Y2RhZn [P4/mmm]
functional: DFT-PBE
lattice parameter along the a axis: 3.505 Å
lattice constant c: 7.005 Å
density: 6.678 g/cm3
mean NN distance: 3.012 Å
shortest Y–neighbor distance in the first coordination shell: 2.990 Å
distance from yttrium to the furthest atom in its first coordination sphere: 3.662 Å

sarcopside-type Ni3P2O8, under 9 GPa pressure
functional: DFT-PBEsol
largest single-site spin moment (m_max): 1.600 Bohr magnetons

LiBiO3 [R-3c]
functional: PBE0@PBE
theoretical smallest valence-to-conduction band gap at the same k-point: 2.419 eV
measured: LiBiO3 (Pccn): optical gap = 1.8 eV (diffuse reflectance)

Ta4Si3Ge [Cmmm]
functional: PET-OMAD-S (machine-learned potential)
remark: without LO-TO splitting
highest-frequency Γ mode without LO–TO splitting: 391 cm⁻¹

B4Al2P5As [Pmm2]
functional: DFT-PBEsol
lowest q = 0 optical phonon frequency ν_opt (minus sign if imaginary): 82.56 cm⁻¹

Ag3Cu3Sn2 [Amm2], +0.8% equibiaxial strain in (001)
functional: DFT-PBEsol
atomic volume: 16.3 A^3/atom

Ga4Al3P7 [R3m]
functional: DFT-PBE
lattice parameter along the a axis: 3.893 Å
lattice constant c: 66.73 Å
density: 3.279 g/cm3
mean NN distance: 2.382 Å
shortest Ga–neighbor distance in the first coordination shell: 2.383 Å
distance from gallium to the furthest atom in its first coordination sphere: 2.391 Å

diplatinum silicide [P6_3/mmc], under 20 GPa pressure
functional: DFT-r2SCAN
lattice parameter along the a axis: 4.062 Å
lattice constant c: 5.716 Å
density: 17.00 g/cm3
mean NN distance: 2.479 Å
measured: Pt2Si (I4/mmm) at ambient pressure: density = 16.268 g/cm³ (X-ray)

K4InTaCl12 [R-3m], -1.5% equibiaxial strain in (0001)
functional: PET-OMAD-S+D3(BJ) (machine-learned potential)
atomic volume: 25.2 A^3/atom

Li2ZnTiO4 [P-6m2]
functional: DFT-r2SCAN
remark: doubtful: it includes the strain energy of another functional's geometry
formation energy: -2.42 eV/atom

CrVSe2Te2 [P-6m2], +3% equibiaxial strain in (0001)
functional: rev-vdW-DF2
atomic volume: 22.3 A^3/atom

Ba2TiPbO6 [P4/mmm]
functional: DFT-PBEsol
formation energy: -2.45 eV/atom